Calculated properties

Formula, Symmetry, System, Method, Remark, Result
"N atom transfer from adsorbed CH3N to the Si-terminated (112) surface of tetragonal WSi2, leaving CH3*", -, -, harmonic transition-state theory on RPBE//rev-vdW-DF2, -, log10 of the forward rate constant in s⁻¹ at 200 °C -4.9; log10 of the forward rate constant in s⁻¹ at 300 °C -1.6; log10 of the forward rate constant in s⁻¹ at 400 °C 0.8; base-10 logarithm of the per-site reverse rate constant in s⁻¹ at 300 °C and unit coverages -11.4
"V_O with 2 N substituting for 2 adjacent O, near the amorphous Al2O3/amorphous InGaZnO4 interface", -, 0.2 Å into the amorphous InGaZnO4 from interface 1, HSE06, one site in one model; this method missed its lab check, "isotropic hyperfine coupling constant A_iso of the 69Ga nucleus with the most spin density, charge state -1 1262.4 MHz"
gaseous CuF(vtms), -, name: fluoro(vinyltrimethylsilane)copper, ωB97X-D3(BJ), -, interatomic distance d(Cu-F) 1.777 Å; smallest copper–carbon internuclear separation (central atom to ligand) 2.021 Å; longest Cu(center)–C(ligand) distance 2.044 Å; F-Cu-vtms angle 176 degrees
ZrN (zirconium nitride), Fm-3m, "freestanding 0.66 nm (111) film, 5 atomic layers, both faces Zr-terminated", r²SCAN, "magnetic here, unlike the bulk, perhaps spuriously", "relaxed interlayer spacing d_1,2 (layers numbered from the top) 1.310 Å; relaxed interlayer spacing d_2,3 (layers numbered from the top) 1.311 Å; relaxed interlayer spacing d_3,4 (layers numbered from the top) 1.311 Å"
isolated neutral Zr–Hg atom pair, -, "lowest electronic state found, spin-unrestricted", scalar-relativistic CCSD(T), unlike r2SCAN's, net number of unpaired spins at a separation of 1 Å 2; net number of unpaired spins at a separation of 2.6 Å 2; net number of unpaired spins at a separation of 2.8 Å 2
(0001) LaF3 surface, -, "reaction La(HCOO)* + 2 F* → La vacancy + LaF2(HCOO)(g) at a top La atom (originally bonded to 9 F), 1.33 nm² cell", HSE06-D3(BJ)//r²SCAN+rVV10, not checked against measurements, E_des of the etch product 5.71 eV
saddle point for the gas-phase MoO2Br2 + BCl3 → MoO2BrCl + BBrCl2 ligand-exchange reaction, -, "singlet path, step 1 of 2", ωB97X-D3(BJ), -, imaginary-mode wavenumber (magnitude) 92 cm⁻¹; net Hirshfeld charge on the first reactant moiety 0.12 e
P-for-Al substitution at the CSL interface of NiAl(110) and WC-type TaN(0001) (Ta-terminated), -, "one solute atom per 1.51 nm², matched at 13:20 surface cells, rotated by 16.1°, TaN strained by 1.5% and -0.6%", GGA-PBEsol, "the same calculation in r2SCAN missed its lab check; an idealized interface, with no sites tried inside the TaN; the conductor would break within itself first", "Rice-Wang strengthening energy per solute atom (positive = strengthening, negative = embrittling), solute remaining on the NiAl surface 0.59 eV"
a-In–Ga–Zn–O with cation ratio In:Ga:Zn = 1:3:6, -, O atom (of those within 4 Å) whose 1s level changes most at an O vacancy holding one H (charge +1), HSE06 on r²SCAN geometries, such values missed their lab check; a learned potential made the glass; some sites include a lasting rearrangement of the glass, average absolute ¹⁷O quadrupole coupling constant C_Q for 12 sites 4.14 MHz; smallest absolute ¹⁷O NQCC (C_Q) of 12 oxygen sites 1.90 MHz; maximum absolute nuclear quadrupole coupling constant C_Q of oxygen-17 among 12 sites 6.05 MHz; 1σ spread in the magnitude of C_Q(¹⁷O) across 12 sites 1.34 MHz
B-doped (11-21)[1-100] symmetric tilt grain boundary in hcp Ru, -, 1.19 solute atoms per nm², r²SCAN, this method missed its lab check, "segregation energy at the most favorable segregation site, referenced to the lowest-energy bulk Ru site (negative means segregation is favorable) -0.35 eV"
SiF adsorbed on W(110), -, -, r²SCAN+rVV10//rev-vdW-DF2, the same calculation in rev-vdW-DF2 missed its lab check, "formation energy referenced to gas-phase HF, SiH4 and H2 -3.06 eV"
dissociation of adsorbed SiHI2 into adsorbed SiI2 and H on Ni/Si-terminated NiSi(010) (b < a < c setting), -, -, RPBE//rev-vdW-DF2, not checked against measurements; a bond is so stretched that an adsorbate may be little more than its pieces, "energy change of the surface reaction, each species adsorbed on its own -0.89 eV"
isolated neutral C–Ga atom pair, -, "lowest electronic state found, head-on collision, by centre-of-mass energy", scalar-relativistic CCSD(T), not checked against measurements, classical turning point at 1 eV 1.455 Å; classical turning point at 3 eV 1.367 Å; classical turning point at 10 eV 1.203 Å; classical turning point at 30 eV 0.995 Å; classical turning point at 100 eV 0.739 Å; classical turning point at 300 eV 0.541 Å
2-atom iridium cluster supported on hydroxylated α-Al2O3(0001) bearing 15.3 bridging OH per square nanometre, -, "lowest form found, unreacted with the surface", rev-vdW-DF2, the same calculation in r2SCAN+rVV10 missed its lab check, "island binding energy per atom with respect to well-separated adatoms (> 0 if bound) 1.71 eV; energy to remove one atom from the cluster as an isolated adatom 3.42 eV; energy per metal atom referenced to the bulk phase of the metal 4.42 eV; cohesive energy per atom of the adsorbed cluster, including its bonding to the surface, vs. free atoms (positive = bound) 3.29 eV"
amorphous Al2O3 film on amorphous InGaZn4O7, -, Al atom (bonded to 5 O at 1.74 to 2.09 Å; 5.4 Å into the amorphous Al2O3 from the interface) in a stack, HSE06, one small model of the interface, ground-state IAO charge of Al 1.31 e
clean Si0.75Ge0.25(001)-2×1, -, "band of the bend of SiH bonded to Ge and two Si (2 modes per cell) at the reacting site after the step SiH2Cl2(g) → SiHCl2* + H* (at the two atoms of one dimer (bare Si and bare Si)), 2.4 nm² cell", r²SCAN+rVV10, the product may have lower forms, harmonic frequency ω of the band's lowest-frequency mode 606 cm⁻¹; max. harmonic freq. in the band 619 cm⁻¹
adsorbate-free Cu(111) surface, -, "ordered monolayer of the sulfonic acid C18H38O3S (R-SO3H → RSO3* + ½ H2, R = octadecyl), 5.21 molecules per nm², 2 per cell", rev-vdW-DF2, this kind of calculation missed its lab check, "film thickness from the topmost atom of the uncoated substrate to the topmost atom of the monolayer, ignoring hydrogen 23.1 Å"
clean anatase TiO2(101) surface, -, "surface Ti atom (bonded to 5 O, and to Cl of the adsorbate; 0.7 Å below the adsorbate-free surface's top heavy atom) beside intact adsorbed MoO2Cl2, coverage 0.86 per nm²", r²SCAN+rVV10, "partly dissociated, with a bond stretched by over 18%", d_min(Ti–O) 1.87 Å; largest bonded Ti–O distance 2.06 Å; d(Ti–Cl_ads) 2.46 Å
NbAs, I41md, "free-standing 0.96 nm diameter [110] nanowire, 20 atoms per repeat, as Nb10As10", PBEsol on rescaled r²SCAN geometries, not checked against measurements; partly reconstructed from the ideal cut, energy ΔE above the bulk crystalline phase (T = 0 K) 0.898 eV atom⁻¹; excess energy per unit nominal surface area at 0 K 1.98 J/m2
a-InGaZnO4 at a low density of 4.75 g/cm³, -, "O atom (bonded to 1 In, 1 Ga and 1 Zn; 3.71 Å from the defect) at an O vacancy (charge +2; the missing O was bonded to 2 In and 1 Ga; nearest metals Ga at 1.7 Å, In at 2.5 Å, In at 2.7 Å, Zn at 3.1 Å and In at 3.4 Å)", r²SCAN, such values missed their lab check; a learned potential made the glass, ¹⁷O C_Q 6.16 MHz; η (EFG) 0.65
4H-silicon carbide, P63mc, "Mg–O complex (Mg_Si–O_i), 4H polytype, charge -2, C1 symmetry, local vibrational mode: the highest of 2 found about its light atoms, mainly a stretch of C-O", r²SCAN, -, mode kinetic energy fraction on the defect O 0.50; squared amplitude of the normalized mass-weighted eigenvector on a C atom 1.41 Å from the defect O 0.43; squared amplitude of the normalized mass-weighted eigenvector on a Si atom 1.60 Å from the defect O 0.03; vibration angle of the defect's O atom with respect to the c-axis 66 degrees
isolated neutral Cr–Bi atom pair, -, "lowest electronic state found, spin-unrestricted", scalar-relativistic ωB97M-V, unlike r2SCAN's, net number of unpaired spins at a separation of 1.5 Å 3; net number of unpaired spins at a separation of 1.6 Å 3
isolated neutral Xe–Cs atom pair, -, "lowest electronic state found, relative to the separate atoms", scalar-relativistic LDA, not checked against measurements, potential energy of interaction with the atoms 2.4 Å apart 4.529 eV; potential energy of interaction with the atoms 2.6 Å apart 2.363 eV; potential energy of interaction with the atoms 2.8 Å apart 1.184 eV; potential energy of interaction with the atoms 3 Å apart 0.557 eV; potential energy of interaction with the atoms 3.25 Å apart 0.183 eV; potential energy of interaction with the atoms 3.5 Å apart 0.030 eV
gaseous Ti(MeCp)(OiPr)3, -, -, PBE0-D3(BJ), -, μ 0.94 D; energy of the highest occupied molecular orbital -6.68 eV; computed H-L gap 6.08 eV; ZPE correction to the electronic energy 1068.1 kJ/mol; entropy at 298 K and standard pressure 693 J/(mol K); strongest IR band position (harmonic) 1193 cm⁻¹